Simulation summary

With r2SCAN+rVV10, we obtain for Mg8MoCd7Sn15BAs32 [#1] a magnetization M of 0.00 μ_B/atom.

Calculations on MgGa2O4 (0001) [#164] with r2SCAN+rVV10 yield an E_surf of 0.28 J/m².